DFT (PBEsol) run on InGa5P2As4 in Pm, No. 6 finished: atomic volume = 22.7 Å3/atom